compound	symmetry	functional	remark	energy of mixing from Ba3ScTi2O9 and Ca3ScTi2O9 in the P-3m1 structure [meV/atom]
Ba2CaScTi2O9	P-3m1	r²SCAN	doubtful: the cell and its end members may not have kept one structure	8.270